{"compound": "baddeleyite-type hafnium oxide", "system": "complex formed by titanium on the hafnium site and zirconium on the hafnium site, charge +1, spin 1/2, about C1 symmetry", "method": "PBEsol on HSE06 geometries", "net spin on all the Hf atoms [electrons]": -0.03, "net spin on all the O atoms [electrons]": 1.07, "net spin on all the Ti atoms [electrons]": -0.03, "net spin on all the Zr atoms [electrons]": -0.01}